Computed values

| crystal | case | functional | remark | Δμ_spin of the ferromagnetic slab (coated − uncoated) [μB per molecule] |
|---|---|---|---|---|
| clean nickel (111) surface | ordered monolayer of the amine C8H19N (R-NH2 → RNH2*, R = octyl), 5.5 × 10¹⁴ molecules/cm², 2 per cell | r2SCAN+rVV10 on rev-vdW-DF2 geometries | not checked against measurements; uncertain by about 0.2 μB; not every molecule is bonded to the surface | -0.2 |